Within SevenNet-0+D3(BJ) (machine-learned potential), a neutral Sb-on-In antisite (site 1 of 3) in In3Al3P5Sb (Cm) (36-atom cell, from the pure elements) is found to have a formation energy E_f of 0.8 eV. Within r²SCAN, a neutral Pb-on-Se antisite in Li2PbGeSe4 (I-42m) (32-atom cell, from the pure elements) (remark: doubtful: it includes the strain energy of another functional's geometry) is found to have a formation energy E_f of 2.7 eV. A neutral native Al interstitial (Al_i) in VAl12 (#204) (52-atom cell, Al-rich growth conditions) was studied in AM05 (remark: doubtful: it includes the strain energy of another functional's geometry), where its formation energy E_f equals 1.7 eV. Within MS0, a neutral O interstitial in Hf3ZrO (P1) (30-atom cell, from the pure elements) (remark: doubtful: it includes the strain energy of another functional's geometry) is found to have a formation energy E_f of -5.5 eV. A neutral Ga vacancy in NbZn2Ga (P4/mmm) (32-atom cell, from the pure elements) was studied in r²SCAN (remark: doubtful), where its formation energy E_f equals 2.1 eV. Within r²SCAN, a neutral interstitial O atom (O_i) in Sc5AlN6 (#164) (48-atom supercell, elemental reference states) is found to have a formation energy E_f of 0.7 eV. Within MACE-MPA-0+D3(BJ) (machine-learned potential), a neutral Br antisite on the P site (BrP) in Zn2PBr (#122) (32-atom supercell, elemental reference states) is found to have a formation energy E_f of 0.2 eV. Within PBEsol, a neutral La vacancy (VLa) in SrLaAuGe (#216) (32-atom supercell, elemental reference states) is found to have a formation energy E_f of 2.8 eV. Within r2SCAN+SOC, a neutral Sn vacancy (VSn) in Sc6AlSn (#123) (32-atom supercell, elemental reference states) (remark: doubtful: it includes the strain energy of another functional's geometry) is found to have a formation energy E_f of 4.2 eV. A neutral Co-on-Ti antisite in TiMnIr2Co2Al2 (P-4m2) (32-atom cell, from the pure elements) was studied in PBEsol, where its formation energy E_f equals 2.5 eV. A neutral native Rh interstitial (Rh_i) in Zr3RhGa5 (#157) (27-atom supercell, elemental reference states) was studied in HSE06 (remark: doubtful: it includes the strain energy of another functional's geometry), where its formation energy E_f equals 2.0 eV. A neutral Sn vacancy (VSn) in WSn3S4Se4 (#160) (48-atom supercell, elemental reference states) was studied in HSE06 (remark: doubtful: it includes the strain energy of another functional's geometry), where its formation energy E_f equals 1.9 eV.